Computed values

4H-SiC(0001), with one H on each top Si atom, after adsorbing 6.1 HF per nm², 0.98 nm² cell; r²SCAN+rVV10 (remark: a rebuilt layer, which a real surface needn't reach; from a provisional projection; on the hexagonally stacked one of this polytype's two terraces); mean ICOHP for H-C pairs where the added H binds to 1 C: -9.04 eV; mean ICOBI per H–C bond, added H with 1 C neighbors: 0.89
reaction Pt(CO)(g) + e⁻ → Pt⁻(g) + CO(g); B2GP-PLYP-D3(BJ)//ωB97X-D3(BJ) (remark: not checked against measurements; includes a large, rough spin-orbit shift); thermodynamic energy threshold E<sub>thr</sub> at 0 K: 1.07 eV
CHCHCCHO_ads on iridium (111); rev-vdW-DF2; shortest adsorbate-to-substrate C–Ir bond distance: 2.00 Å; shortest adsorbate-to-substrate O–Ir bond distance: 2.05 Å; d(C–H) in the adsorbate: 1.10 Å; longest carbon-carbon bond length in the adsorbate: 1.45 Å; d(C–O) in the adsorbate: 1.34 Å
gas-phase dissociative electron attachment e⁻ + ZnH(OSiMe3) → ZnH + OSiMe3⁻; ωB97M-V//ωB97X-D3(BJ) (remark: not checked against measurements); thermodynamic energy threshold E<sub>thr</sub> at 0 K: 1.68 eV
anatase-type TiO<sub>2</sub> with Ti-site co-doping by 1 Pb and 2 Ta per 8 formula units, stress-free P2 cell, most stable atomic arrangement found, axes from the ideal anatase lattice (a ≤ b), evaluated for a single domain at 0 K with strain clamped; PBEsol (remark: the same calculation in r2SCAN+rVV10 missed its lab check; functionals disagree on how polar it is); minimum eigenvalue of the total (electronic + ionic) dielectric tensor: 23.4; second-largest eigenvalue of the total (electronic + ionic) dielectric tensor: 39.0; static dielectric constant ε<sub>s</sub> (largest principal component): 49.7
CHCO* dissociation to CHC* + O* on O/Rh(111) with an initial coverage of 6.0 O atoms/nm², 1.01 nm² of surface per periodic cell; harmonic transition-state theory on r²SCAN+rVV10//rev-vdW-DF2 (remark: the same calculation in rev-vdW-DF2 missed its lab check on clean surfaces' barriers; the barrier may be too high, as the path starts above the reactants' lowest state; the layer rearranges into a higher form than its reference, and a lower one may exist; the slab's lower magnetic state isn't used); 200 °C forward rate constant, log10(k/s⁻¹): -14.2; 300 °C forward rate constant, log10(k/s⁻¹): -9.5; 400 °C forward rate constant, log10(k/s⁻¹): -6.3; log₁₀(k_−1/s⁻¹), reverse step, per site with θ = 1 for each reacting adsorbate, T = 300 °C: -2.1
defect-free Si-O bonding site near the interface of an a-SiO<sub>2</sub> film on a-InGaZnO<sub>4</sub> (model 2), 0.8 Å into the amorphous SiO2 from interface 2, total charge 0, reaction: Si-O + H2O → Si-OH + H-O; HISS (remark: one path at one site in one model; an end point may not be fully relaxed; more than one step, with one saddle converged; the path dips below its end; not checked against measurements); reverse barrier: 0.39 eV
gaseous CoCl(tmeda)⁺, quartet, cation of: chloro(tetramethylethylenediamine)cobalt; ωB97X-D3(BJ); vibrational zero-point energy: 6.254 eV